Computed values

Formula & Space group & Functional & Remark & top zone-centre optical mode [cm⁻¹] \\
\hline
Al₆P₅As & P3m1, #156 & PET-OMAD-S+D3(BJ) (machine-learned potential) & without LO-TO splitting & 477 \\